First-principles data

When trigonal PbVCSn (P3m1, trigonal) is calculated with DFT-PBE, the density is 7.637 g/cm³, the mean distance to the nearest neighbour is 2.239 Å, the lattice constant a is 3.508 Å and the lattice constant c is 7.932 Å. When Co3Ni2Cu3Al8 (Pmm2) (at 20 GPa) is calculated with DFT-PBEsol, the magnetic moment is 0.03 μB/atom. We ran DFT-PBEsol on TaNbCN (P3m1) and found that its density of states within about 0.2 eV of the Fermi level is 0.599 states/eV per atom and its mean Fermi velocity is 3.381 10⁵ m/s. We ran DFT-PBE on BaHgF4 (R-3m) and found that its volume is 18.0 Å³/atom.